First-principles data

stack of α-In2Se3-type Ga2Se3 (fourfold side down), α-In2Se3-type Ga2Se3 (fourfold side down) and α-In2Se3-type Ga2Se3 (fourfold side up) (bottom to top) in AbBcA BcCaB CbAaC stacking, atomic planes listed from the bottom, A/B/C for anions and a/b/c for cations; rev-vdW-DF2 (remark: not checked against measurements; rough, as the gap is nearly or fully closed); spacing between the facing atomic planes of layers 1 and 2 (from the bottom): 3.106 Å; spacing between the facing atomic planes of layers 2 and 3 (from the bottom): 3.098 Å
5-layer stack of BN in Ab Ca Bc Ca Ac stacking, atomic planes listed from the bottom, A/B/C for anions and a/b/c for cations; r2SCAN+rVV10; spacing between the facing atomic planes of layers 1 and 2 (from the bottom): 3.277 Å; spacing between the facing atomic planes of layers 2 and 3 (from the bottom): 3.262 Å; spacing between the facing atomic planes of layers 3 and 4 (from the bottom): 3.262 Å; spacing between the facing atomic planes of layers 4 and 5 (from the bottom): 3.289 Å
a 4-layer stack of InSe in AbbA CaaC AbbA BaaB stacking, sites lettered from the bottom, anions in capitals; r2SCAN+rVV10; spacing between the facing atomic planes of layers 1 and 2 (from the bottom): 3.123 Å; spacing between the facing atomic planes of layers 2 and 3 (from the bottom): 3.115 Å; spacing between the facing atomic planes of layers 3 and 4 (from the bottom): 3.166 Å
a stack of MoSe2, WSe2 and WSe2 (bottom to top) in AbA BcB CaC stacking, sites lettered from the bottom, anions in capitals, strained to a common lattice; optB86b-vdW (remark: not checked against measurements); spacing between the facing atomic planes of layers 1 and 2 (from the bottom): 3.184 Å; spacing between the facing atomic planes of layers 2 and 3 (from the bottom): 3.198 Å
a 5-layer stack of MoS2 in AbA CaC BcB CbC BcB stacking, sites lettered from the bottom, anions in capitals; LDA (remark: not checked against measurements); spacing between the facing atomic planes of layers 1 and 2 (from the bottom): 2.894 Å; spacing between the facing atomic planes of layers 2 and 3 (from the bottom): 2.898 Å; spacing between the facing atomic planes of layers 3 and 4 (from the bottom): 2.929 Å; spacing between the facing atomic planes of layers 4 and 5 (from the bottom): 2.926 Å
a stack of MoS2, WS2 and WS2 (bottom to top) in AbA BcB AbA stacking, sites lettered from the bottom, anions in capitals, strained to a common lattice; rev-vdW-DF2 (remark: not checked against measurements); spacing between the facing atomic planes of layers 1 and 2 (from the bottom): 3.036 Å; spacing between the facing atomic planes of layers 2 and 3 (from the bottom): 3.049 Å
few-layer WSe2 (N = 3) in the AbA BaB AbA configuration, atomic planes listed from the bottom, A/B/C for anions and a/b/c for cations; rev-vdW-DF2 (remark: not checked against measurements); spacing between the facing atomic planes of layers 1 and 2 (from the bottom): 3.176 Å; spacing between the facing atomic planes of layers 2 and 3 (from the bottom): 3.176 Å
4-layer stack of GaS in AbbA BccB CaaC AbbA stacking, atomic planes listed from the bottom, A/B/C for anions and a/b/c for cations; LDA (remark: not checked against measurements); spacing between the facing atomic planes of layers 1 and 2 (from the bottom): 3.017 Å; spacing between the facing atomic planes of layers 2 and 3 (from the bottom): 3.013 Å; spacing between the facing atomic planes of layers 3 and 4 (from the bottom): 3.017 Å
few-layer WS2 (N = 3, stacking order AbA BcB AbA), atomic planes listed from the bottom, A/B/C for anions and a/b/c for cations; optB86b-vdW (remark: not checked against measurements); spacing between the facing atomic planes of layers 1 and 2 (from the bottom): 3.070 Å; spacing between the facing atomic planes of layers 2 and 3 (from the bottom): 3.070 Å
stack of α-In2Se3 (fourfold side down), α-In2Se3 (fourfold side up) and α-In2Se3 (fourfold side down) (bottom to top) in AbBcA CbAaC BcCaB stacking, atomic planes listed from the bottom, A/B/C for anions and a/b/c for cations; optB86b-vdW (remark: not checked against measurements); spacing between the facing atomic planes of layers 1 and 2 (from the bottom): 2.927 Å; spacing between the facing atomic planes of layers 2 and 3 (from the bottom): 3.027 Å
a 4-layer stack of H-MoTe2 in AbA CaC AcA CaC stacking, sites lettered from the bottom, anions in capitals; rev-vdW-DF2 (remark: not checked against measurements); spacing between the facing atomic planes of layers 1 and 2 (from the bottom): 3.445 Å; spacing between the facing atomic planes of layers 2 and 3 (from the bottom): 3.409 Å; spacing between the facing atomic planes of layers 3 and 4 (from the bottom): 3.405 Å
multilayer MoSe2 (N = 4, layer sequence AbA CaC AcA CaC), atomic planes listed from the bottom, A/B/C for anions and a/b/c for cations; optB86b-vdW (remark: not checked against measurements); spacing between the facing atomic planes of layers 1 and 2 (from the bottom): 3.167 Å; spacing between the facing atomic planes of layers 2 and 3 (from the bottom): 3.175 Å; spacing between the facing atomic planes of layers 3 and 4 (from the bottom): 3.173 Å